| compound | system | method | remark | bond distance R(Rh–H) [Å] | shortest Rh–Rh bond length [Å] | longest Rh–Rh bond length [Å] | surface–adsorbate Rh–As bond length [Å] |
|---|---|---|---|---|---|---|---|
| bare Rh(111) surface | surface Rh atom (bonded to H and 9 Rh, and to As of the adsorbate; 0.1 Å above the adsorbate-free surface's top heavy atom; one of 3 alike) beside reacted AsH3 (split into As (on Rh) and 3 × H (on Rh)), coverage 1.01 per nm² | r2SCAN+rVV10 | other products may be lower | 1.81 | 2.69 | 2.74 | 2.36 |